DFT results

* RaI4 (space group P-1), Te substituting for I (site 2 of 4), 1 in 24: sX-LDA (remark: doubtful: the cells may differ in a second way, such as a distortion that only some of them made, so their differences needn't come from the stated change) calculated width of the largest electronic gap close to E_F 1.191 eV, calculated E_gap (HOMO-LUMO) 1.191 eV
* ZrSe2 (space group R-3m), sheet, 1 layer: vdW-DF-cx (remark: doubtful: it includes the strain energy of another functional's geometry) E_form -1.3 eV per atom
* titanium indium carbide Ti4In2C (space group I41/amd): PET-OMat-S (machine-learned potential) cell volume per atom 17 Å^3/atom
* lithium nickel phosphide LiNi2P2 (space group I4/mmm), V(Ni)[0] defect, supercell size: 25 atoms: LDA density of electronic states g(E) within roughly 0.4 eV on either side of the Fermi level 0.512 states/eV per atom
* Sr-Mg-Sn compound Sr2Mg6Sn3 (space group P-62m): PET-MAD-S 1.6 (machine-learned potential) cell volume per atom 28 Å^3/atom
* Sc-Pt-Cu compound ScPtCu (space group I4mm), (110) face, 9.5 Å thin film: SevenNet-l3i5 (machine-learned potential) surface energy σ 0.9 J/m^2
* 2H-CdI2, 2D sheet, N = 3 layers: r2SCAN ionisation energy 6.6 eV
* W-Pt-Cu compound WPt5Cu4 (space group P4/mmm): r2SCAN a 2.772 angstrom, lattice parameter c 18.01 angstrom, ρ_calc 16.97 g/cc, avg. NN distance r_NN 2.647 angstrom, minimum atomic pair distance r_min 2.614 angstrom
* tantalum manganese telluride TaMnTe2, Te(Mn)[0] defect in a sheet, relative to the pure elements, supercell of 32 atoms: MACE-MPA-0 (machine-learned potential) energy of formation 1.4 eV
* Y6GeP2Se3 (space group P-1): SOGGA density of electronic states g(E) within roughly 0.4 eV on either side of the Fermi level 0.290 states/eV per atom
* magnesium indium selenide MgIn5Se8 (space group I-4m2), V(In)[0] defect (6-fold site), supercell size: 28 atoms: PBEsol (remark: doubtful: it relaxed to a cell whose proportions differ from the given one's by over 8%) density of electronic states g(E) within roughly 0.4 eV on either side of the Fermi level 0.437 states/eV per atom
* Nb-Ru-Co-Ag compound NbRuCoAg (space group Pmmm), Pt(Ru) defect, 12.5% Pt substitution: PBEsol density of electronic states g(E) within roughly 0.4 eV on either side of the Fermi level 0.701 states/eV per atom, total spin moment m_s of the cell 4.22 Bohr magnetons, largest local magnetic moment (spin contribution) 0.644 Bohr magnetons
* Ti2TaMoAl8 (space group Pm): r2SCAN cell volume per atom 16 Å^3/atom
* SrZnBiH (space group P3m1), (11-20) surface, 13.5 Å film: HSE12 conduction band minimum below the vacuum level 2.7 eV
* Na2SiTeO6 (space group R3), Se(Te) defect, 1 of 4 replaced: r2SCAN (remark: doubtful: two programs disagree under PBEsol) substitutional energy 2.2 eV
* Ga2InAs2Sb (space group Imm2), (100) face, 8.4 Å thin film: PBEsol+D3(BJ) ionisation energy 4.7 eV
* Cr2TeO6, (001)-cut slab, about 9 Å thick, with selenium in place of the outermost oxygen: HSE06 magnetization M 0.7 μB/atom
* Ca-Au-Ga compound Ca2AuGa (space group Amm2), (010) face, 6.1 Å thin film: PBEsol surface energy σ 0.8 J/m^2
* NbNaRb2OF5 (space group I4mm): vdW-DF3-opt1 (remark: doubtful: the average over energy may be far from the value at the Fermi level itself, and can even change the other way) density of electronic states g(E) within roughly 0.4 eV on either side of the Fermi level 0.287 states/eV per atom
* tetragonal TiPbO3 (space group P4mm), Ga(Pb) defect, 16.7% Ga substitution: HSE06 calculated E_gap (HOMO-LUMO) 1.625 eV, total spin moment m_s of the cell 1 Bohr magnetons, largest local magnetic moment (spin contribution) 0.413 Bohr magnetons
* PaO2 (space group Fm-3m), (110) surface, 3.8 Å film: r²SCAN+SOC density of electronic states g(E) within roughly 0.2 eV on either side of the Fermi level 1.474 states/eV per atom
* Ge3Si2C (space group I-4m2), (100) surface, 7.4 Å film, hydrogen-capped: r2SCAN ionisation energy 4.1 eV
* rubidium potassium gold antimonide RbKAuSb (space group Amm2), Zn(Au) defect, 1 of 8 replaced: PBEsol calculated width of the largest electronic gap close to E_F 0.705 eV, calculated E_gap (HOMO-LUMO) 0.000 eV
* lanthanum zirconium germanide LaZrGe (space group P4/nmm), Zr(La)[0] defect, supercell size: 24 atoms: r2SCAN density of electronic states g(E) within roughly 0.4 eV on either side of the Fermi level 1.040 states/eV per atom